First-principles data

| Compound | System | Method | Remark | Result |
|---|---|---|---|---|
| parallel bilayer of GaSe-type AlSe on HfSe2 midway between AbC AbbA and AbC BccB stacking | registry given bottom first, anions in caps, strained to a shared lattice constant a | rev-vdW-DF2 | not checked against measurements; sensitive to the choice of valence shells | energy relative to AbC AbbA stacking 22.64 meV per unit cell; interlayer spacing between the facing atomic planes 3.273 Å |
| parallel bilayer of GaSe-type InS on SnSe2 with its upper layer shifted 1/6 of the cell's long diagonal from AbC CaaC stacking | bottom-to-top lettering, capital letters mark anions, one common strained lattice for all layers, AbC AbbA registry at 1/3 | r2SCAN+rVV10 | not checked against measurements | energy relative to AbC AbbA stacking 51.20 meV per unit cell; interlayer spacing between the facing atomic planes 3.507 Å; electrostatic potential step (vacuum above minus below) 7.2 mV |
| bilayer of GaSe-type GaInS2 (S-Ga-In-S from the bottom) on PtSe2 with its upper layer shifted 7/12 of the cell's long diagonal from AbC CaaC stacking | bottom-to-top lettering, capital letters mark anions, one common strained lattice for all layers, AbC AbbA registry at 1/3 | r2SCAN+rVV10 | not checked against measurements | energy relative to AbC AbbA stacking 10.89 meV per unit cell; interlayer spacing between the facing atomic planes 3.230 Å; electrostatic potential step (vacuum above minus below) -352.6 mV |